Simulation summary

formula	system	theory	remark	Sn 3d5/2 BE (vs. E_F, one-point calibration to experiment) [eV]
clean (111) surface of copper	Sn atom (in C6H18N3Sn; bonded to 3 N, and to 3 Cu of the surface) of reacted Sn(NMe2)4 (split into C6H18N3Sn (on Cu) and C2H6N (on Cu)), coverage 0.67 per nm²	PBEsol ΔSCF on r2SCAN+rVV10 geometries	its lab check passed, but had no case like this; its calibration, in a metal, may not carry over; other products may be lower	485.32
bare TiN(100) surface	Sn atom (bonded to 4 N) of intact adsorbed Sn(NMe2)4, coverage 0.86 per nm²	r2SCAN ΔSCF on r2SCAN+rVV10 geometries	its lab check passed, but had no case like this; its calibration, in a metal, may not carry over; at best metastable, as a reacted form is lower	486.93